Computed values

| formula | space group | system | functional | remark | result |
|---|---|---|---|---|---|
| MnTaSe3 | P21/m | at 2 GPa | HSE06 | - | magnetic moment per atom 0.00 μB/atom |
| AlGa₆N₃P₄ | R3m | - | HSE06 | - | calculated band gap 0.00 eV |
| Zn₂Pb₃S₅ | I4/mmm | - | HSE06 | - | electron effective mass m* 0.21 mₑ |
| V2CuSi | Ama2 | - | PBEsol | - | atomic volume 12.6 Å³ per atom |
| CuLu₃SiSe₇ | P6₃ | - | PBE0 | - | calculated Eg^dir 3.297 eV |
| Pt₂VGe | I4/mmm | - | PET-OMat-S (machine-learned potential) | not the ground state | atomic volume 15.0 Å³ per atom |
| InCoTiHf | P4mm | under uniaxial strain of +1% in the [110] direction | PBEsol | - | N(E) within ~0.2 eV of EF 1.236 states/eV per atom; mean Fermi speed 2.027 10⁵ m/s; largest local magnetic moment (spin contribution) 0.098 Bohr magnetons; E_strained − E_unstrained -0.112 meV per atom; applied uniaxial stress (σ > 0 for tension) 0.434 GPa; spin polarization near the Fermi level -6.15 % |
| Cu₅Pt₃ | Cmmm | - | OFR2 | - | calculated band gap 0.00 eV |